When Nb3Cr (P63/mmc) is calculated with hybrid DFT (HSE06), the average DOS within approximately ±0.4 eV of the Fermi level is 0.536 states/eV per atom and the energy difference ΔE with respect to the C2/m phase is 89.26 meV per atom.
When Hf3TaAl2C2 (P3m1, #156) is calculated with v2-sregTM, the average DOS within approximately ±0.4 eV of the Fermi level is 0.308 states/eV per atom.
We ran DFT (LDA) on lead metastannate (PbSnO3) (Fd-3m, #227) (external pressure of 2 GPa) and found that its average DOS within approximately ±0.4 eV of the Fermi level is 0.627 states/eV per atom.
When Au6Mn5 (Immm, #71) is calculated with DFT (PBEsol), the average DOS within approximately ±0.4 eV of the Fermi level is 0.560 states/eV per atom, the spin polarisation near the Fermi level is 1.56 % and the highest spin magnetic moment among all atomic sites is 3.744 μB.
We ran DFT (r2SCAN) on Ta2VPd9 (P4/mmm, #123) and found that its average DOS within approximately ±0.4 eV of the Fermi level is 0.696 states/eV per atom and its spin polarisation near the Fermi level is 45.75 %.
We ran BLYP on Ti4ZnRh (P4/nmm, #129) (external pressure of 16 GPa) and found that its average DOS within approximately ±0.4 eV of the Fermi level is 0.725 states/eV per atom.
When Ru4SiGe (Pmn21) is calculated with DFT (LDA), the average DOS within approximately ±0.4 eV of the Fermi level is 0.851 states/eV per atom.
We ran rev-vdW-DF2 on W3VS6Te2 (Imm2, #44) and found that its average DOS within approximately ±0.4 eV of the Fermi level is 0.318 states/eV per atom.
When Pt6CuSb (I4/mmm, #139) is calculated with rev-vdW-DF2, the average DOS within approximately ±0.4 eV of the Fermi level is 0.754 states/eV per atom.
When Ir5Ru7 (P3m1, #156) is calculated with DFT (r2SCAN), the average DOS within approximately ±0.4 eV of the Fermi level is 0.815 states/eV per atom.
When ordered PtSSe0.5Te0.5 (P2_1/m, #11) is calculated with rev-vdW-DF2, the average DOS within approximately ±0.4 eV of the Fermi level is 0.284 states/eV per atom.
When Co6GaAl5 (Cmmm, #65) ((001) plane strained biaxially by +1%, remaining dimensions unchanged) is calculated with hybrid DFT (HSE06), the average DOS within approximately ±0.4 eV of the Fermi level is 0.273 states/eV per atom, the E(ε) − E(0) is 3.304 meV per atom and the ⟨σ∥⟩ (tension positive) is 4.671 GPa.
We ran HSE12 on Mo2NbSnS8 (Amm2, #38) (-2.4% uniaxial strain parallel to [001]) and found that its average DOS within approximately ±0.4 eV of the Fermi level is 0.200 states/eV per atom.
We ran DFT (LDA) on SnGe5 (P2_1/m, #11) and found that its average DOS within approximately ±0.4 eV of the Fermi level is 0.074 states/eV per atom.
When MgLaPtIn3 (Pmma) is calculated with DFT (r2SCAN), the average DOS within approximately ±0.4 eV of the Fermi level is 0.328 states/eV per atom.
We ran DFT (PBEsol) on Sn6GeC5 (P3m1) and found that its average DOS within approximately ±0.4 eV of the Fermi level is 0.301 states/eV per atom.